Formula  Symmetry  Case  Functional  Remark  Result  measured
zinc-blende AlAs  F-43m  (110) surface, 8.1 Å film  r²SCAN+rVV10  -  theoretical band gap 1.46 eV  bulk AlAs (F-43m): band gap = 2.16 eV (approximate)
bismuth(III) telluride  -  silicon-for-bismuth substitution (Si_Bi) in a sheet, 7.14% Si-doped  DFT-PBEsol  -  net spin moment of the cell 0.999 μB; largest spin moment on one atom 0.135 μB  -
PdCu3Ni2Co2  Pmm2  -  DFT-PBE  -  volume 11.9 Å³/atom  -
Ni2GeSi  P21  (100) surface, 13.8 Å film  DFT-PBEsol  -  surface energy 0.76 J/m2  -
HfGeSi4N8  I-4  neutral silicon self-interstitial (Si_i), calculated in a cell of 28 atoms  DFT-PBEsol  -  largest shift of a host atom 1.067 Å  -
Al2InN3(11-20) surface  P3m1  4.9 Å thick layer  DFT (LDA)  doubtful: it includes the strain energy of another functional's geometry  surface energy 2.11 J/m2  -
GaBiS3  -  atomically thin sheet  DFT-PBEsol  -  mean distance to the nearest neighbour 2.453 Å; height between the outermost atoms 6.610 Å; lattice constant a 3.622 Å; lattice constant b 6.625 Å  -
hafnium disulphide(1 1 0) surface  I-42d  7.8 Å thick layer  DFT-PBE  doubtful: the cells may differ in a second way, such as a distortion that only some of them made, so their differences needn't come from the stated change  electron affinity 4.82 eV  -
Ga3P2As(0 1 0) surface  Imm2  17.8 Å thick layer  revPBE  -  theoretical band gap 1.06 eV  -
TiSiC2  P3m1  -  hybrid DFT (HSE06)  -  theoretical smallest direct gap 1.731 eV  -
NiCo2VSi2(0 1 0) surface  P2_1/m  7.1 Å thick layer  MACE-MPA-0 (machine-learned potential)  -  surface energy 2.48 J/m2  -
NbTaC2  C2/m  -  DFT-PBE  -  volume 11.2 Å³/atom  -
InScN2  -  slab cut parallel to the (11-20) plane, ≈7 Å thick, Sc → Y substitution at the outermost Sc sites  hybrid DFT (HSE06)  -  theoretical band gap 2.15 eV  -
Na4H3F  P4/mmm  (110) surface, 9.5 Å film  DFT-PBEsol  -  ionization energy 4.25 eV  -
VLiOS(11-20) surface  R3m  8.9 Å thick layer  DFT-PBEsol  doubtful: the cells may differ in a second way, such as a distortion that only some of them made, so their differences needn't come from the stated change  surface energy 0.32 J/m2  -
Al2NP  P3m1  neutral Al-on-P antisite, 36-atom cell, from the pure elements  PBEsol+D3(BJ)  doubtful: it includes the strain energy of another functional's geometry  defect formation energy 3.38 eV  -